First-principles data

Task: estimate the r²SCAN result for the WC-type WC (32-52) twin boundary (remark: not checked against measurements).
Answer: work of separation 5.18 J/m²

Task: estimate the optB88-vdW//rev-vdW-DF2 result for Ru(acac)3 adsorbed on Ru/Si-terminated CsCl-type RuSi(110) (acac: acetylacetonate) (remark: the same calculation in rev-vdW-DF2 missed its lab check on binding energies).
Answer: harmonic free energy of adsorption at 10 Pa (200 °C) 0.53 eV, harmonic free energy of adsorption at 10 Pa (300 °C) 0.93 eV and harmonic free energy of adsorption at 10 Pa (400 °C) 1.31 eV

Task: estimate the HSE06 result for the fluorine-vacancy pair (F_O–V_Ga) in beta-Ga2O3 (charge 0, spin 1, on the Ga site with 4 O at a mean 1.84 Å and the O site with 3 Ga at a mean 1.91 Å, about C1 symmetry, nucleus: Ga with 4 O at 1.83 to 1.87 Å, 3.53 Å from the atom with the most spin) (remark: the isotropic part lacks core polarization).
Answer: isotropic ⁶⁹Ga hyperfine coupling a -26.2 MHz and axial ⁶⁹Ga hyperfine coupling b (A∥ = a + 2b) 0.56 MHz

Task: estimate the r²SCAN+rVV10 result for one Xe atom in amorphous SiO2 with one OH group to six Si (modelled as Si36O75H6) (at one cell's bottleneck, in a ring of 12 Si and 12 O atoms, centred 2.36 Å from the nearest atom of the undisturbed glass, closest contact Xe to O 2.89 Å, at the transition state) (remark: the glass is a bond-switching model).
Answer: harmonic wavenumber of the guest with the glass held still (highest mode) 140 cm-1 and harmonic wavenumber of the guest with the glass held still (2nd highest mode) 100 cm-1

Q: What does DD-r²SCAN give for the lithium-vacancy pair (Li_Zn–V_In) in GaInO4Zn in P2/m (cation-ordered structure, In site coordinated by 6 O, average distance 2.19 Å, total magnetic moment 2 μB for q = 0 and 1 μB for q = -1) (remark: the same atoms are lower as another defect; such values missed their lab check)?
A: The vertical emission energy if radiative (electron capture at charge 0) is 1.08 eV, the vertical photoionization energy (electron release from charge -1) is 3.54 eV, the vertical emission energy if radiative (hole capture at charge -1) is 0.54 eV and the vertical photoionization energy (hole release from charge 0) is 3.01 eV.

Task: estimate the r²SCAN result for the hydrogen-oxygen pair (H_i–O_i) in c-In2O3 (ground-state structure at each charge state q) (remark: not checked against measurements).
Answer: lowest principal value of the elastic dipole (positive if it expands the crystal) (charge -1, Fermi level at the valence band top) 7.4 eV, middle principal value of the elastic dipole (positive if it expands the crystal) (charge -1, Fermi level at the valence band top) 14.6 eV and highest principal value of the elastic dipole (positive if it expands the crystal) (charge -1, Fermi level at the valence band top) 14.6 eV

Q: What does PBEsol (partly with r²SCAN force constants) + T-matrix and Boltzmann transport give for a lithium dopant on an aluminum site in AlN (neutral charge state, spin moment 2 μ_B, defect density 1×10²⁰ cm⁻³, orientationally averaged) (remark: the same calculation in r2SCAN missed its lab check; leaves out scattering by the defect's spin or reorientation; the change in the bonds probably reaches beyond the atoms calculated; rough, as its electronic state depends on the k-points; sensitive to a small gap between the defect's levels)?
A: The lattice thermal conductivity at 300 K (with only the defect's mass change) is 259 W/(m K) and the lattice thermal conductivity at 300 K (with only the defect's force-constant change) is 116 W/(m K).

Q: What does r²SCAN give for polar orthorhombic (Pca21) Hf0.5Zr0.5O2 with Lu on 3.12% of the cation sites and Ta on 3.12% of the cation sites (stress-free, one quasi-random Hf15Zr15LuTaO64 cell, single domain, axis 1 the long one and 3 along the polarization as counted from fluorite) (remark: not checked against measurements)?
A: The elastic constant C44 is 91 GPa, the elastic constant C55 is 87 GPa and the elastic constant C66 is 128 GPa.

Task: estimate the r²SCAN ΔSCF on r²SCAN+rVV10 geometries result for a surface Mg atom (bonded to 5 O, and to F of the adsorbate; 2.2 Å below the adsorbate-free surface's top heavy atom) beside reacted CF2 (split into CO (with O from the slab, on Mg) and 2 × F (on Mg)) on MgO(100) (clean surface) (θ = 0.71 nm⁻²) (remark: its lab check passed, but had no case like this; other products may be lower).
Answer: core-level Mg 2p3/2 binding-energy shift (relative to the substrate's own line) 0.32 eV, initial-state part of the Mg 2p3/2 shift (relative to the substrate's own line) 0.26 eV and final-state (screening) part of the Mg 2p3/2 shift (relative to the substrate's own line) 0.06 eV

Q: What does rev-vdW-DF2//r²SCAN+rVV10 give for the etch step (*Si)2GeCl2 + Cl2(g) → (*Si)GeCl3 + *SiCl (Cl2 breaking the Ge-Si back bond; once the site has reacted with 1 Cl2) on Si0.5Ge0.5(100) 2×1 with a single Cl bonded to each dimer atom (site with one Ge atom initially bonded to two Cl (2.14, 2.24 Å) and two Si (2.37, 2.46 Å), 1.22 nm² surface cell) (remark: r2SCAN+rVV10 missed its lab check on barriers; a lower path may exist; includes the strain of a crowded layer; one random arrangement of the alloy)?
A: The activation barrier (from the adsorbed state) is 0.51 eV, the transition-state energy (relative to the separated reactants) is 0.32 eV, the reverse barrier is 2.56 eV and the overall barrier (largest rise from any state to a later one) is 0.51 eV.

Task: estimate the rev-vdW-DF2//r²SCAN+rVV10 result for an inhibitor layer of (dimethylamino)dimethyl(3,3,3-trifluoropropyl)silane (bound by SiMe2(C2H4CF3)(NMe2) → SiC7H15NF3* + ½ H2) on bare Ru(0001) (1.57 nm² cell) (remark: r2SCAN+rVV10 missed its lab check on layers' densities and losses).
Answer: saturation coverage (until sites run out or further molecules gain over 1.3 eV less than the first) 1.9 molecules per nm²

Task: estimate the optB88-vdW//rev-vdW-DF2 result for the reaction of adsorbed HCOOH with adsorbed O to give adsorbed HCOO and adsorbed OH on Mo(110) pre-covered with 6.2 O atoms per nm² (A = 1.12 nm²) (remark: the same calculation in rev-vdW-DF2 missed its lab check on clean surfaces' barriers; the layer rearranges into a higher form than its reference, and a lower one may exist).
Answer: activation barrier from the separately adsorbed reactants 0.16 eV, reverse activation barrier from the separately adsorbed products 0.61 eV and energy of the transition state less that on the clean surface, both relative to the gas 0.73 eV